crystal, symmetry, case, theory, remark, result
GaN, -, "(Li_Ga + F_i) complex, total magnetization (μB): 1 for q = -2, 0 for q = -3", DD-r2SCAN, the pair isn't bound at some charges, charge-state transition level (2-/3-) referenced to the VBM 2.63 eV; charge-state transition level (2-/3-) under the CBM 1.06 eV
Al4Sb3As, P-43m, "interstitial P, an ordered alloy", G0W0@r2SCAN + r2SCAN+rVV10 relaxation energies, "a lower state may be missing; spin-orbit coupling matters here, and is left out; not converged with the cell's size; not checked against measurements", charge-state transition level (+/-) referenced to the VBM 0.69 eV
Aurivillius-phase SrBi₂Ta₂O₉, #36, iridium-on-bismuth substitution, r2SCAN with HSE06 band edges, "spin-orbit coupling matters here, and is left out; less sure for a partly filled d or f shell; the host's gap is unsure", charge-state transition level (+/0) referenced to the VBM 1.99 eV; charge-state transition level (+/0) under the CBM 1.78 eV
zinc-blende ZnSe, F-43m, Sr on Zn's site, DD-RSH-CAM, not converged with the cell's size, charge-state transition level (+/0) referenced to the VBM 0.55 eV; charge-state transition level (+/0) under the CBM 2.53 eV
β-Si3N4, P63/m, "C on Si's site next to Ti on Si's site, net spin 1 μB at charge +1 and 0 μB at charge 0, in a metastable form at charge +1", HSE06, -, charge-state transition level (+/0) referenced to the VBM 0.09 eV; charge-state transition level (+/0) under the CBM 5.67 eV
diamond (C), -, "Fe_C defect, most favourable atomic arrangement for each defect charge", r2SCAN, one charge would lose its carrier to a band, "charge-state transition level (+/0) referenced to the VBM -0.07 eV; dε(+1/0)/dP, referenced to the VBM -2 meV/GPa; rate of change with pressure of EC − ET for the (+1/0) level 7 meV/GPa"
an extra Ni atom in hydrogenated amorphous silicon carbonitride (SiCN:H) with 39% H, -, mean over cells' lowest sites, PBEsol on r2SCAN geometries, not checked against measurements; the glass is a bond-switching model; this method may prefer other sites, charge-state transition level (2+/+) referenced to the VBM 0.00 eV
O interstitial in amorphous InGaZnO4 (cooling rate 270 K/ps), -, "site where the defect resides as a peroxide in charge state 0, first O coordinated by In (2.15 Å), In (2.21 Å), Zn (2.36 Å), second O by Zn (1.99 Å), Zn (2.12 Å)", r2SCAN, "a learned potential made the glass; not checked against measurements, and a related check on crystals missed; one site in one model", charge-state transition level (0/2-) referenced to the VBM 0.67 eV
cubic perovskite SrTiO3, -, Au_Ti defect, G0W0@r2SCAN + r2SCAN relaxation energies, "spin-orbit coupling matters here, and is left out; less sure for a partly filled d or f shell; the host's gap is unsure; not converged with the cell's size; not checked against measurements", charge-state transition level (-/3-) referenced to the VBM 2.30 eV
free-standing TiS3 monolayer with an Au adatom, -, -, r2SCAN+rVV10 with spin–orbit coupling, depends on the cell's size; a carrier spreads over the cell; the same atoms are lower as another defect; such values missed their lab check, charge-state transition level (+/0) referenced to the VBM 0.20 eV; charge-state transition level (+/0) under the CBM 0.31 eV; vacuum-aligned ε(+1/0) -5.38 eV
GaP, -, Pt_Ga defect, G0W0@r2SCAN + r2SCAN relaxation energies, "spin-orbit coupling matters here, and is left out; less sure for a partly filled d or f shell; not converged with the cell's size; not checked against measurements", charge-state transition level (+/0) referenced to the VBM 0.56 eV
2% biaxially compressed free-standing ML 2H-WS2 containing one Ta_W defect, -, -, rev-vdW-DF2, depends on the cell's size; a carrier spreads over the cell; such values missed their lab check, charge-state transition level (0/-) referenced to the VBM 0.49 eV; charge-state transition level (0/-) under the CBM 1.38 eV; vacuum-aligned ε(0/-1) -5.35 eV